## alpha-Al<sub>2</sub>O<sub>3</sub> in #167, Hf<sub>Al</sub>–Va<sub>Al</sub> complex, charge 0, spin 1, about C1 symmetry, nucleus: O with 3 Al at 1.87 to 1.93 Å, 3.26 Å from the atom with the most spin
r2SCAN on HSE06 geometries results
oxygen-17 quadrupole coupling constant (QCC): -11.5 MHz
site spin magnetisation (Voronoi-cell integration): 0.711 electrons

## HfZrO<sub>4</sub> in #7, Ta<sub>Hf</sub>–Y<sub>Zr</sub> complex, polar orthorhombic phase, Hf and Zr in alternate (001) planes, charge +1, spin 1/2, about C1 symmetry, nucleus: O with 2 Hf at 2.11 to 2.16 Å, 1 Y at 2.38 Å and 1 O at 2.39 Å, with the most spin
r2SCAN on HSE06 geometries results
remark: a lower, rearranged state exists
oxygen-17 quadrupole coupling constant (QCC): -9.47 MHz
site spin magnetisation (Voronoi-cell integration): 0.577 electrons